Computed values

ordered Al<sub>0.5</sub>Ga<sub>1.5</sub>S<sub>3</sub> (#1) / r²SCAN / mean electron mass 0.32 m_e
Na<sub>2</sub>Ge<sub>2</sub>O<sub>5</sub> (#12) / r²SCAN / mean electron mass 0.35 m_e
CsLuO2 (P63/mmc) / rMS-RPBEl / mean electron mass 0.45 m_e
Li<sub>2</sub>BaSnTe<sub>2</sub>Se<sub>2</sub> (#42) / GGA-PBEsol / mean electron mass 0.36 m_e